Simulation summary

We ran r²SCAN+rVV10 on hexagonal Pd$_6$Ge$_2$Bi (P$\bar{6}$2m, No. 189) and found that its E$_{form}$ is -0.4 eV atom⁻¹.
When hexagonal titanium mercury lead boride Ti$_{11}$Hg$_2$Pb$_2$B$_{16}$ (P$\bar{6}$m2, No. 187) is calculated with DFT-r2SCAN, the E$_{form}$ is -0.8 eV atom⁻¹.
We ran DFT-r2SCAN on trigonal ruthenium beryllium oxide Ru$_3$BeO (P3m1, No. 156) and found that its E$_{form}$ is -1.1 eV atom⁻¹.
When monoclinic La$_9$Gd$_3$OCl$_{34}$ (Pm, No. 6) is calculated with DFT-r2SCAN (remark: the magnetic order is undecided), the magnetization M is 0.1 Bohr magnetons per atom.